formula, system, method, remark, total electron-impact ionization cross section at 12 eV [Å²], total electron-impact ionization cross section at 15 eV [Å²], total electron-impact ionization cross section at 20 eV [Å²], total electron-impact ionization cross section at 30 eV [Å²], total electron-impact ionization cross section at 50 eV [Å²], total electron-impact ionization cross section at 70 eV [Å²]
gaseous ZrCl3I, name: trichloroiodozirconium, binary-encounter-Bethe (BEB) theory on G0W0 levels//ωB97X-D3(BJ), not checked against measurements, 0.578, 3.55, 8.60, 14.7, 18.9, 19.4
gaseous CuCl(CO), name: carbonylchlorocopper, binary-encounter-Bethe (BEB) theory on G0W0 levels//ωB97X-D3(BJ), not checked against measurements, 0.418, 1.44, 2.99, 5.65, 8.26, 9.18
gaseous ZnMe(OH), name: hydroxo(methyl)zinc, binary-encounter-Bethe (BEB) theory on G0W0 levels//ωB97X-D3(BJ), not checked against measurements, 0.207, 0.973, 2.60, 5.04, 7.32, 8.04
gaseous Nb(vinyl)Cl4, name: tetrachloro(vinyl)niobium, binary-encounter-Bethe (BEB) theory on G0W0 levels//ωB97X-D3(BJ), not checked against measurements, 0.489, 3.49, 9.30, 16.9, 22.6, 23.5
gaseous WCl5(OiPr), name: pentachloro(isopropoxo)tungsten, binary-encounter-Bethe (BEB) theory on G0W0 levels//ωB97X-D3(BJ), not checked against measurements, 0.752, 4.43, 12.2, 22.6, 30.8, 32.3
gaseous SiBr4, name: silicon tetrabromide, binary-encounter-Bethe (BEB) theory on G0W0 levels//ωB97X-D3(BJ), not checked against measurements, 0.573, 3.75, 8.88, 15.0, 19.1, 19.3
gaseous WCl5(OH), name: pentachloro(hydroxo)tungsten, binary-encounter-Bethe (BEB) theory on G0W0 levels//ωB97X-D3(BJ), not checked against measurements, 0.375, 3.31, 9.19, 16.8, 22.8, 23.9
gaseous Al(iBu)Cl2, name: dichloro(isobutyl)aluminium, binary-encounter-Bethe (BEB) theory on G0W0 levels//ωB97X-D3(BJ), not checked against measurements, 0.212, 2.56, 7.69, 14.7, 20.2, 21.0
gaseous SbOF2, name: difluorooxoantimony, binary-encounter-Bethe (BEB) theory on G0W0 levels//ωB97X-D3(BJ), not checked against measurements, 0.000356, 0.321, 1.67, 3.99, 6.30, 7.14
gaseous MoCl5(OSiMe3), name: pentachloro(trimethylsiloxo)molybdenum, binary-encounter-Bethe (BEB) theory on Hartree-Fock orbitals with an ωB97M-V threshold, not checked against measurements, 0.709, 3.48, 10.8, 21.2, 29.8, 31.6
gaseous GeCl3(OEt), name: trichloro(ethoxy)germane, binary-encounter-Bethe (BEB) theory on G0W0 levels//ωB97X-D3(BJ), not checked against measurements, 0.0484, 2.02, 6.68, 13.3, 18.8, 19.9
gaseous AlBr3(NHMe2), name: tribromo(dimethylamine)aluminium, binary-encounter-Bethe (BEB) theory on G0W0 levels//ωB97X-D3(BJ), not checked against measurements, 1.36, 4.96, 10.8, 18.2, 23.5, 24.0